crystal	space group	system	method	remark	magnetization M [μ_B/atom]
Mg2GeCoO4	R3m	-	AM05	-	0.4
Ba2RuSnO6	P4/mmm	(001) in-plane biaxial strain of +1%, no out-of-plane cell relaxation	PBEsol	doubtful	0.2